Simulation summary

Task: estimate the MACE-MPA-0 (machine-learned potential) result for TaNiCo3Cu (space group R3m).
Answer: bulk modulus K 234 GPa

Task: estimate the hybrid DFT (HSE06) result for CrLiSe₂ (space group R3m).
Answer: bulk modulus K 53 GPa